Crystal & System & Functional & Remark & Result \\
\hline
amorphous mixed oxide of indium, gallium and zinc in the atomic proportions 3:1:1 & O atom (bonded to 1 In and 2 Ga; 3.45 Å from the defect) at an O vacancy (charge +2; the missing O was bonded to 2 In, 1 Ga and 1 Zn; nearest metals Zn at 2.3 Å, In at 2.5 Å, In at 2.7 Å, Ga at 2.9 Å and In at 3.1 Å) & HSE06 on r2SCAN geometries & such values missed their lab check; a learned potential made the glass & nuclear quadrupole coupling constant C_Q of ¹⁷O 5.73 MHz \\
initially bare W(110), then modified (added Cl: 7.1 per nm²) & recoil ejection of W from the surface, kick along the outward normal to the W atom, which has 10 W-W and 2 W-Cl bonds to the surface and lies 1.93 Å below the highest atom, 0.85 nm² cell at 0 K, one trajectory after a recoil of 13.18 eV, the departing fragment being the kicked atoms with any ligands that hung on them, less any that have broken away & r2SCAN molecular dynamics & - & KE_⊥ of the departing fragment at 157.51 fs 1.48 eV; KE_⊥ of the departing fragment at 202.17 fs 1.03 eV; KE_⊥ of the departing fragment at 260.22 fs 0.43 eV; KE_⊥ of the departing fragment at 367.31 fs 0.12 eV \\
reaction Rh(EtCp)(cod)* → Rh(cyclo[C(CHCH3)CHCHCHCH])(cod)* + H* on Rh(211) & cod: 1,5-cyclooctadiene & RPBE//rev-vdW-DF2 & this method puts whole depositions too far uphill; an adsorbate's ring lies on the surface, and has nearly left its metal; a bond is so stretched that an adsorbate may be little more than its pieces & reaction energy for separately adsorbed reactants and products -1.18 eV \\
the aqueous cleavage of the Ge-O bond of Ge(OH)-OGeOH (a cluster model of GeO) by acid hydrolysis with H3O⁺ & 3 further explicit waters, etchant at 1 mol/L, associative path & r2SCAN-D4/SMD//B3LYP-D4 & this method missed its lab check; in ωB97M-V/SMD it lies below a neighboring minimum, so is no barrier from that side & ΔG(TS3, Ge–O formation) vs. separated reactants at 25 °C 18.2 kJ mol⁻¹; relative Gibbs energy of TS4 (Ge-O bond breaking, 25 °C, separated reactants set to zero) 11.6 kJ mol⁻¹ \\